First-principles data

Within PBE, Ga5AlSb4As2 (space group C2) is found to have an enthalpy of mixing ΔH_mix from the C222 end members Ga5AlSb6 and Ga5AlAs6 of 13.17 meV per atom.